Calculated properties

Compound	Space group	Method	Bulk modulus [GPa]
Ca3Ag2Zn2P4	P-3m1	DFT-r2SCAN	70
tetragonal Sc2Ba3O6	I4/mmm, tetragonal	DFT-r2SCAN	102
Ca2MgGe2	C2/m	DFT-r2SCAN	49
triclinic AlNi8B15O32	P1, triclinic	r2SCAN+U	204
trigonal Nb2LiSe4	P-3m1, trigonal	DFT-r2SCAN	45
Mg3Pt3Zn2	Immm	DFT-r2SCAN	127
trigonal MoIn2O6	P321, trigonal	r2SCAN+rVV10	167
monoclinic InTe2	C2/m, monoclinic	r2SCAN+rVV10	27